First-principles data

Ga$_2$Pt$_9$Sb (space group P4/mmm, no. 123) | r²SCAN | interband ε2 (0.5 eV) 22 | interband ε2 (0.75 eV) 18 | interband ε2 (1 eV) 21 | interband ε2 (1.25 eV) 24 | interband ε2 (1.5 eV) 34 | interband ε2 (2 eV) 42
Fe$_2$Y$_2$CP$_2$ (space group C2/m, no. 12) | r²SCAN | mean Bader basin volume (Y) 14.5 Å³ | mean Bader basin volume (Fe) 11.4 Å³ | mean Bader basin volume (C) 13.4 Å³ | mean Bader basin volume (P) 21.2 Å³